r²SCAN+rVV10 predicts that a substitutional Au impurity at the Cu site in Pd3CuGa2 (P4/mmm, #123) (1 in 4) has a substitutional energy of 0.23 eV.
PBEsol gives a substitutional Zn impurity at the Al site in Hf4NiAl (I422, #97) (1 in 4) a substitutional energy of 0.31 eV.
r2SCAN predicts that a substitutional Sb impurity at the As site in Al3BP3As (Pmm2, #25) (1 in 4) has a substitutional energy of 1.47 eV.
LDA gives Pt substituting for Si in SiO2 (I-42d) (1 in 16) (remark: doubtful: it includes the strain energy of another functional's geometry) a substitutional energy of 11.07 eV.
HSE06 gives a substitutional Lu impurity at the Ba site in Ba2Nb5O9 (P4/mmm, #123) (1 in 4) (remark: doubtful: it includes the strain energy of another functional's geometry) a substitutional energy of 2.10 eV.
MS0 predicts that Si substituting for As in Ta4AuC2As (P-6m2) (1 in 4) (remark: doubtful: it includes the strain energy of another functional's geometry) has a substitutional energy of 0.60 eV.
PBEsol gives a substitutional Se impurity at the As site in AgAsS (Pnma, #62) (1 in 8) (remark: doubtful) a substitutional energy of 0.60 eV.
LDA gives a substitutional I impurity at the Br site (site 1 of 2) in Na2AgSbBr6 (R3, #146) (1 in 24) (remark: doubtful: it includes the strain energy of another functional's geometry) a substitutional energy of 0.43 eV.
r²SCAN+D3(BJ)-ATM+SOC predicts that Bi on a lattice site in body-centered cubic V (1 in 32) has a substitutional energy of 0.54 eV.
LDA predicts that a substitutional In impurity at the Sn site in ZnSnBi2 (I-42d, #122) (1 in 8) (remark: doubtful: it includes the strain energy of another functional's geometry) has a substitutional energy of -0.10 eV.
OFR2 gives a substitutional Lu impurity at the Sc site (next to 8 Mg and 6 Sc) in CaMg5Sc4 (P4/mmm, #123) (1 in 16) (remark: doubtful: it includes the strain energy of another functional's geometry) a substitutional energy of 0.03 eV.
r2SCAN gives a substitutional Au impurity at the Cu site in Sc3Cu3SiGe2 (P31m, #157) (1 in 9) a substitutional energy of -0.23 eV.